{"compound": "Rh4Cu(110) slab", "space_group": "I4/m, no. 87", "system": "8.4 Å thick film", "method": "r2SCAN+SOC", "electronic density of states near the Fermi level (within about 0.2 eV) [states/eV per atom]": 1.510}
{"compound": "HfCoGe2", "space_group": "P4/nmm, no. 129", "method": "DFT-PBEsol", "electronic density of states near the Fermi level (within about 0.2 eV) [states/eV per atom]": 0.524, "Voigt–Reuss–Hill shear modulus [GPa]": 84.52, "polycrystalline Young's modulus (Hill) [GPa]": 212.3, "single-crystal elastic constant C11 [GPa]": 235.5, "single-crystal elastic constant C12 [GPa]": 100.3, "single-crystal elastic constant C13 [GPa]": 108.9}